First-principles data

Nitrogen-site chlorine (Cl$_\text{N}$) in non-crystalline Si$_3$N$_4$ (site-averaged) was studied in HSE06 (remark: this method missed its lab check in oxides; a learned potential made the glass; only 3 of 6 sites gave a value), where its vertical level above valence band (charge +1 to +2) equals 0.36 eV and its vertical level below conduction band (charge +1 to +2) equals 3.98 eV.

non-crystalline Ge–As–Se (13 at.% Ge, 42 at.% As and 45 at.% Se) was studied in r2SCAN+rVV10 (remark: a learned potential made the glass), where its harmonic heat capacity (100 K) equals 0.220 J/(g K), its harmonic heat capacity (150 K) equals 0.267 J/(g K), its harmonic heat capacity (200 K) equals 0.289 J/(g K), its harmonic heat capacity (250 K) equals 0.302 J/(g K), its harmonic heat capacity (300 K) equals 0.309 J/(g K) and its harmonic heat capacity (400 K) equals 0.316 J/(g K).

non-crystalline SrBAlSiON (14.2 at.% Sr, 12.8 at.% B, 10.5 at.% Al, 8.2 at.% Si, 31.5 at.% O and 22.8 at.% N) was studied in r2SCAN+rVV10 (remark: a learned potential made the glass), where its mean bond length equals 2.104 Å and its formation energy equals -2.258 eV/atom.

Within r2SCAN+rVV10, non-crystalline Sb–Se–S (39 at.% Sb, 27 at.% Se and 34 at.% S) (remark: a learned potential made the glass; this method failed its lab check; its conductivities tend to be low) is found to have a Allen-Feldman thermal conductivity (600 K) of 0.184 W/(m K).

A chlorine interstitial defect (Cl$_\text{i}$) in non-crystalline ZnSnO (atomic ratio Zn:Sn:O = 20:20:60) was studied in HSE06 (remark: this method missed its lab check; a learned potential made the glass; often inside a band), where its standard deviation over sites of the vertical level above valence band (charge 0 to -1) equals 0.19 eV.

non-crystalline Ge–Te–Se–S (32 at.% Ge, 21 at.% Te, 28 at.% Se and 19 at.% S) was studied in r2SCAN+rVV10 (remark: a learned potential made the glass; this method failed its lab check; its conductivities tend to be low), where its Allen-Feldman thermal conductivity at 300 K equals 0.139 W/(m K) and its thermal diffusivity at 300 K equals 0.111 mm²/s.

Within r2SCAN with HSE06's shift, non-crystalline Si$_{0.529}$N$_{0.471}$:H (32 at.% H, mass density 2.284 g cm⁻³) (remark: a learned potential made the glass; this method failed a lab check: refractive index) is found to have a refractive index at 633 nm of 2.111.

non-crystalline hafnium titanium silicon oxide (Hf$_{0.53}$Ti$_{0.25}$Si$_{0.22}$O$_2$) was studied in r2SCAN+rVV10 (remark: a learned potential made the glass), where its harmonic heat capacity (500 K) equals 0.446 J/(g K) and its harmonic heat capacity (600 K) equals 0.465 J/(g K).